First-principles data

[r²SCAN+rVV10] ThRh2B2C [I4/mmm]: near-Fermi-level density of states (DOS, window half-width ≈ 0.4 eV) = 0.200 states/eV per atom
[mBEEF] CaMg2Pt [Pnma], neutral Ca-on-Pt antisite, 32-atom cell: near-Fermi-level density of states (DOS, window half-width ≈ 0.4 eV) = 0.491 states/eV per atom
[r²SCAN] MnFe4Pt4Ni [P4mm], substitutional Ru on the Fe site (site 2 of 4), 12.5% Ru substitution (remark: not the ground state): near-Fermi-level density of states (DOS, window half-width ≈ 0.4 eV) = 0.654 states/eV per atom, spin polarization around the Fermi energy = -33.68 %, net magnetic moment of the simulation cell (spin only) = 34.41 μB, largest local magnetic moment (spin contribution) = 3.875 μB
[r²SCAN+D3(BJ)+SOC] 1T-titanium ditelluride [P-3m1], substitutional Zn on the Ti site, 1 of 9 replaced: near-Fermi-level density of states (DOS, window half-width ≈ 0.4 eV) = 0.442 states/eV per atom
[GGA-PBEsol] NbMoWPt2Si6 [Cm]: near-Fermi-level density of states (DOS, window half-width ≈ 0.4 eV) = 0.468 states/eV per atom, arithmetic mean of the Voigt and Reuss shear moduli = 75.50 GPa, isotropic Young's modulus in the Voigt–Reuss–Hill (VRH) scheme = 201.4 GPa, highest Γ-point phonon frequency of the simulation cell = 400.4 cm⁻¹, formation energy referenced to the Cm phases of NbMo2Pt2Si6 and NbW2Pt2Si6 = 0.003 meV atom⁻¹, VRH Poisson's ratio = 0.334
[HISS] ScNi4Ga [F-43m], neutral vacancy on the Ga sublattice, 24-atom supercell: near-Fermi-level density of states (DOS, window half-width ≈ 0.4 eV) = 0.486 states/eV per atom
[r²SCAN+rVV10] NbIrNiZn [I-4m2] (remark: doubtful: the average over energy may be far from the value at the Fermi level itself, and can even change the other way): near-Fermi-level density of states (DOS, window half-width ≈ 0.4 eV) = 0.538 states/eV per atom
[MS1] Mg2FeO4 [Fddd], neutral Fe-on-Mg antisite, 28-atom cell: near-Fermi-level density of states (DOS, window half-width ≈ 0.4 eV) = 0.283 states/eV per atom, spin polarization around the Fermi energy = 90.18 %, net magnetic moment of the simulation cell (spin only) = 20 μB, largest local magnetic moment (spin contribution) = 3.865 μB
[rev-vdW-DF2] TiAu2Sn [P4/mmm], neutral Sn vacancy, 32-atom cell: near-Fermi-level density of states (DOS, window half-width ≈ 0.4 eV) = 0.852 states/eV per atom
[GGA-PBEsol] YB6 [Pm-3m]: near-Fermi-level density of states (DOS, window half-width ≈ 0.4 eV) = 0.119 states/eV per atom
[GGA-PBEsol] TbNi2Si2 [I4/mmm], substitutional Cu on the Si site, 1 of 10 replaced: near-Fermi-level density of states (DOS, window half-width ≈ 0.4 eV) = 1.801 states/eV per atom, spin polarization around the Fermi energy = -64.03 %, net magnetic moment of the simulation cell (spin only) = 30.57 μB, largest local magnetic moment (spin contribution) = 5.974 μB
[HISS] SrY3In4 [P4/mmm], neutral vacancy on the In sublattice, 32-atom supercell: near-Fermi-level density of states (DOS, window half-width ≈ 0.4 eV) = 0.476 states/eV per atom